compound & symmetry & case & method & remark & log10 of the vacancy concentration per host atom required to trap 50% of the C at 100 °C & log10 of the vacancy concentration per host atom required to trap 50% of the C at 400 °C & log10 of the vacancy concentration per host atom required to trap 50% of the C at 800 °C \\
\hline
tungsten silicide & I4/mmm & C bound to the W vacancy & DFT (r2SCAN) & not checked against measurements & -26.5 & -14.6 & -9.1 \\
NbSi2 & P6222 & C trapped at a vacancy of Si & r2SCAN+rVV10 on rescaled r2SCAN geometries & not checked against measurements & -25.9 & -14.7 & -9.4 \\
hafnium mononitride & Fm$\bar{3}$m & C bound to the N vacancy & RPBE on rescaled r2SCAN geometries & not checked against measurements & -77.9 & -42.8 & -26.5 \\
NiSi2 & Fm-3m & C trapped at a vacancy of Si & PBEsol on rescaled r2SCAN geometries & not checked against measurements & -12.8 & -7.0 & -4.3 \\